First-principles data

| formula | case | method | remark | passivation reaction energy (negative if exothermic) exchanging atoms with N2 molecules and Ge (Fermi level at mid-gap of Ge) [eV] |
|---|---|---|---|---|
| substitutional N on a threefold-coordinated Ge site with three Ge neighbors near the GeO₂/Ge(001) interface | 0.8 Å from interface 1 on the Ge side | r2SCAN | one site in one model; not checked against measurements | 0.37 |
| a Ge dangling bond (backed by three Ge) with N in place of the Ge near the interface of SiO2 on Ge(001) | 1.0 Å into the Ge from interface 2 | HISS | one site in one model; not checked against measurements | 1.14 |